Computed values

Na2ScSbS4 in P2/m; r²SCAN; ⟨d_NN⟩ (S site, 6-fold coordination) 2.785 Å
LuAcNa2S4 in P2/m, No. 10; HSE; ⟨d_NN⟩ (S site, 6-fold coordination) 2.918 Å
Th3S3H3IBr2 in Cm, No. 8; r2SCAN+D3(BJ); ⟨d_NN⟩ (S site, 6-fold coordination) 2.835 Å
CaSr2BaS4 in P2/m, No. 10; r²SCAN; ⟨d_NN⟩ (S site, 6-fold coordination) 3.036 Å